Calculated properties

Q: What does optB86b-vdW give for MgHgTe2 [Amm2]?
A: The orientationally averaged effective hole mass (harmonic average) is 0.121 m_0.

Q: What does r2SCAN give for ordered Hg0.6Zn0.4S [R3m, #160]?
A: The orientationally averaged effective hole mass (harmonic average) is 0.185 m_0.

Q: What does HSE06+D3 give for C4F6 [R-3m, #166] (under 4.5 GPa) (remark: doubtful)?
A: The orientationally averaged effective hole mass (harmonic average) is 4.877 m_0.

Task: estimate the PBEsol result for cadmium chloride (CdCl3) [C2, #5] (remark: doubtful).
Answer: orientationally averaged effective hole mass (harmonic average) 3.771 m_0

Q: What does WC give for K2NiF4-type dicalcium germanate [I4/mmm, #139] (biaxially strained by -0.75% in the (100) plane)?
A: The orientationally averaged effective hole mass (harmonic average) is 1.228 m_0.

Q: What does PBEsol give for Cs5AuO2Te [P4/mmm, #123] (uniaxial strain ε = -1.5% along [001]) (remark: doubtful)?
A: The orientationally averaged effective hole mass (harmonic average) is 1.634 m_0.

Task: estimate the mBJ result for Ga2Al4P5As [Cm, #8] (biaxially strained by +2% in the (001) plane).
Answer: orientationally averaged effective hole mass (harmonic average) 0.376 m_0

Task: estimate the r2SCAN result for InSbS3Se [P1, #1].
Answer: orientationally averaged effective hole mass (harmonic average) 1.046 m_0, VRH shear modulus G 8.10 GPa, VRH Young's modulus 20.46 GPa, Poisson's ratio (Hill) 0.262 and longitudinal sound velocity v_l (polycrystalline) 2.560 km/s

Task: estimate the vdW-DF3-opt1 result for magnesium indium phosphide (Mg3In2P4) [C2/c, #15] (under 6 GPa).
Answer: orientationally averaged effective hole mass (harmonic average) 0.481 m_0

Q: What does HSE06+D3 give for OsN3O3Br [P63mc, #186] (remark: doubtful: two programs disagree under rVV10)?
A: The orientationally averaged effective hole mass (harmonic average) is 3.115 m_0.

Q: What does SCAN give for In5Br4I [C2/m] (remark: doubtful)?
A: The orientationally averaged effective hole mass (harmonic average) is 0.319 m_0.

Task: estimate the LDA+U result for Cs2UO2Cl4 (caesium uranyl chloride) [C2/m, #12] (biaxially strained by +0.75% in the (001) plane) (remark: doubtful).
Answer: orientationally averaged effective hole mass (harmonic average) 3.975 m_0

Task: estimate the HSE06 result for monoclinic aluminum orthoniobate [C2/m, #12] (uniaxial strain ε = +0.75% along [010]) (remark: doubtful).
Answer: orientationally averaged effective hole mass (harmonic average) 2.873 m_0

Task: estimate the MGGAC result for intermetallic GaAl2Bi3 [P3m1, #156].
Answer: orientationally averaged effective hole mass (harmonic average) 0.052 m_0

Q: What does r2SCAN give for ZnO (zinc monoxide) [R3m, #160]?
A: The orientationally averaged effective hole mass (harmonic average) is 0.567 m_0.
Measurements on ZnO (P63mc) find a hole mass of 0.59 m_e (overall value).

Q: What does PBEsol+D3(BJ)-ATM give for SrGeH6 [Fm-3m, #225] (remark: doubtful)?
A: The orientationally averaged effective hole mass (harmonic average) is 0.783 m_0.

Task: estimate the LDA result for YGeTaO6 [P312, #149] (biaxially strained by -3% in the (0001) plane).
Answer: orientationally averaged effective hole mass (harmonic average) 1.960 m_0

Q: What does PBEsol give for Y2S2Se [C2/m, #12]?
A: The orientationally averaged effective hole mass (harmonic average) is 0.437 m_0 and the energy relative to the ordered Immm structure is 19.43 meV/atom.

Task: estimate the PBEsol result for Rb2GeBr2I2 [I4/mmm, #139] (biaxially strained by +2% in the (001) plane).
Answer: orientationally averaged effective hole mass (harmonic average) 0.200 m_0, elastic strain energy 3.979 meV/atom and average in-plane normal stress (+ tensile, − compressive) 0.817 GPa

Q: What does r2SCAN give for B6As5Sb [Pm, #6] (biaxially strained by -3% in the (100) plane)?
A: The orientationally averaged effective hole mass (harmonic average) is 0.227 m_0, the elastic strain energy is 29.68 meV/atom and the average in-plane normal stress (+ tensile, − compressive) is -11.48 GPa.

Task: estimate the r2SCAN result for Mg2Pb3S3Se2 [Imm2, #44] (under 6 GPa).
Answer: orientationally averaged effective hole mass (harmonic average) 0.238 m_0

Q: What does r2SCAN give for BaCaRuGaO6 [F-43m] (remark: not the ground state; doubtful)?
A: The orientationally averaged effective hole mass (harmonic average) is 1.920 m_0.

Task: estimate the r2SCAN result for ordered In0.4Ga0.6P0.8Sb0.2 [Cm, #8] (uniaxial strain ε = +2.4% along [010]).
Answer: orientationally averaged effective hole mass (harmonic average) 0.181 m_0, elastic strain energy 4.331 meV/atom and uniaxial stress (+ tensile, − compressive) 2.460 GPa

Task: estimate the PBEsol+D3 result for K2BaSiSe4 [I-42m, #121].
Answer: orientationally averaged effective hole mass (harmonic average) 0.943 m_0